DFT results

compound & space group & functional & formation energy referenced to the Pnma phases of CaF2 and CaH2 [meV per atom] \\
\hline
Ca2H3F & Pmc21 & PBEsol & 17.39 \\